{"compound": "bixbyite In2O3", "space_group": "Ia-3", "system": "Ca on In's site, charge +1, spin 1, on the In site with 6 O at a mean 2.18 Å, about Ci symmetry, nucleus: In with 6 O at 2.14 to 2.20 Å, 2.15 Å from the atom with the most spin, mean of 2 alike", "method": "DD-PBE0 on HSE06 geometries", "remark": "a lower, rearranged state exists; the isotropic part lacks core polarization", "Fermi contact hyperfine parameter a of ¹¹⁵In [MHz]": -76.8, "¹¹⁵In dipolar hyperfine coupling T (A∥ = A_iso + 2T) [MHz]": -1.97}
{"compound": "InGaZnO4", "space_group": "P2/m", "system": "F on O's site next to N on O's site, Ga and Zn ordered in rows, charge +1, spin 1/2, on the O site with 2 Ga and 2 Zn at a mean 2.03 Å and the O site with 3 In and 1 Zn at a mean 2.12 Å, about Cs symmetry, nucleus: In with 5 O at 2.10 to 2.20 Å and 1 F at 2.30 Å, 3.3 Å from the atom with the most spin", "method": "HSE06", "remark": "the isotropic part lacks core polarization", "Fermi contact hyperfine parameter a of ¹¹⁵In [MHz]": -26.9, "¹¹⁵In dipolar hyperfine coupling T (A∥ = A_iso + 2T) [MHz]": 0.37}